First-principles data

[r2SCAN+U] monoclinic CoNi4O8 [C2/m, no. 12]: G = 72 GPa, Young's modulus = 184 GPa
[PBEsol] orthorhombic Pt4Pd [Immm, no. 71]: G = 65 GPa, Young's modulus = 181 GPa
[r2SCAN] AcBN2 [P-1]: G = 56 GPa, Young's modulus = 146 GPa
[r2SCAN] Sr4ZrN4 [P-1]: G = 30 GPa, Young's modulus = 80 GPa
[r2SCAN] rhombohedral ordered ScSe0.2S0.8 [R-3m, no. 166]: G = 55 GPa, Young's modulus = 139 GPa
[r2SCAN+rVV10] orthorhombic Li2KBO3 [Pnma, no. 62]: G = 23 GPa, Young's modulus = 62 GPa
[r2SCAN+rVV10] ZnAuGaS3 [P1]: G = 22 GPa, Young's modulus = 58 GPa
[r2SCAN+U] triclinic V2Ti2O7 [P-1, no. 2]: G = 93 GPa, Young's modulus = 242 GPa
[r2SCAN] LiMgAs [F-43m]: G = 41 GPa, Young's modulus = 97 GPa
[r2SCAN] Ba3CaPd [Cm]: G = 7 GPa, Young's modulus = 17 GPa
[r2SCAN] DyCuGe [P63mc]: G = 56 GPa, Young's modulus = 140 GPa
[PBEsol] tetragonal Mo4Sc3 [I4/mmm, no. 139]: G = 61 GPa, Young's modulus = 156 GPa
[r2SCAN] cubic In5CdS8 [F-43m, no. 216]: G = 15 GPa, Young's modulus = 42 GPa
[r2SCAN] orthorhombic HfCa2O4 [Pbam, no. 55]: G = 76 GPa, Young's modulus = 192 GPa
[r2SCAN] tetragonal MnV2B2 [P4/mbm, no. 127]: G = 233 GPa, Young's modulus = 553 GPa
[r2SCAN] monoclinic K2La2O7B2 [P21/c, no. 14]: G = 37 GPa, Young's modulus = 96 GPa
[r2SCAN+rVV10] orthorhombic Sc4GeTe3 [Cmmm, no. 65]: G = 44 GPa, Young's modulus = 110 GPa
[r2SCAN] CaMg4Zn [Pmma]: G = 20 GPa, Young's modulus = 50 GPa
[r2SCAN] Ti2SiN [P63/mmc]: G = 123 GPa, Young's modulus = 305 GPa
[LDA] hexagonal Ru3Co [P63/mmc, no. 194]: G = 182 GPa, Young's modulus = 466 GPa
[r2SCAN] Ag2HgGeSe4 [I-42m]: G = 13 GPa, Young's modulus = 36 GPa
[r2SCAN+rVV10] orthorhombic GaLa3Te6 [Cmc21, no. 36]: G = 18 GPa, Young's modulus = 46 GPa
[r2SCAN] monoclinic NiZr2As [P21/m, no. 11]: G = 82 GPa, Young's modulus = 208 GPa
[r2SCAN+rVV10] orthorhombic La3As2O [Pnma, no. 62]: G = 39 GPa, Young's modulus = 98 GPa